GGA-PBE predicts that chalcopyrite cadmium silicon diarsenide (I-42d) has a hole effective mass (harmonic mean over directions) of 0.077 mₑ.
GGA-PBEsol gives H1 I3 K4 (P4/mmm) a hole effective mass (harmonic mean over directions) of 8.236 mₑ, an isotropic shear modulus μ (Hill approximation) of 6.40 GPa, a polycrystalline Young's modulus (Hill) of 16.32 GPa, a C11 of 20.01 GPa and a C12 of 12.21 GPa.
r²SCAN predicts that Mg4 O5 Zn1 (R-3m) (+3% equibiaxial strain in (10-10)) has a hole effective mass (harmonic mean over directions) of 1.254 mₑ.
GGA-PBEsol predicts that Br2 Cl1 Li1 Na2 (P3m1) has a hole effective mass (harmonic mean over directions) of 1.004 mₑ.
GGA-PBE gives Li2 O4 Pb1 Ti1 (I-4m2) (at a pressure of 4 GPa) (remark: doubtful: the gap is so narrow that the bands may be inverted) a hole effective mass (harmonic mean over directions) of 0.691 mₑ.
GGA-PBEsol predicts that Ag1 Cl3 Li2 (Immm) (+2.4% equibiaxial strain in (100), other strain components zero) (remark: doubtful) has a hole effective mass (harmonic mean over directions) of 1.354 mₑ.
GGA-PBEsol predicts that Ba1 Hf1 O6 Sc2 (P4/mmm) (remark: doubtful) has a hole effective mass (harmonic mean over directions) of 0.992 mₑ.
GGA-PBEsol predicts that PbSiF6 (lead silicofluoride) (R-3) (+1% equibiaxial strain in (10-10), other strain components zero) (remark: doubtful) has a hole effective mass (harmonic mean over directions) of 4.342 mₑ.
LDA predicts that cubic NaTaO3 (Pm-3m) (+3% biaxial strain in the (001) plane, other dimensions held) (remark: doubtful) has a hole effective mass (harmonic mean over directions) of 1.672 mₑ.
rev-vdW-DF2 predicts that Ba1 Ca1 Hf2 O6 (P4/mmm) (remark: doubtful) has a hole effective mass (harmonic mean over directions) of 1.266 mₑ.
SCAN predicts that Lu1 O8 Sc1 Ta2 (P2) (remark: doubtful) has a hole effective mass (harmonic mean over directions) of 2.748 mₑ.
LDA gives Ba3 O2 Se1 (I4/mmm) (remark: doubtful) a hole effective mass (harmonic mean over directions) of 0.389 mₑ.
r²SCAN gives O6 Sr2 Ti1 Zr1 (Pmm2) (at a pressure of 2 GPa) (remark: doubtful) a hole effective mass (harmonic mean over directions) of 1.347 mₑ.
r²SCAN gives Al1 As4 Ga3 (P3m1) a hole effective mass (harmonic mean over directions) of 0.175 mₑ.
GGA-PBEsol predicts that Cs3RbLi2In2Br12 (R3m) has a hole effective mass (harmonic mean over directions) of 1.150 mₑ.
optB88-vdW predicts that Ba2 O6 Sn1 Zr1 (P4/mmm) has a hole effective mass (harmonic mean over directions) of 1.253 mₑ.